We ran r2SCAN meta-GGA on Pmmn Cu3Al(100) with 7.6 O atoms per nm², deposited at random and annealed (mean of 2 samples, 92 Å² surface cell, with the a axis shorter than b) (remark: not checked against measurements) and found that its fraction of reflected electrons that keep their in-plane wavevector is 0.39 and its fraction of electrons reflected into another band is 0.58.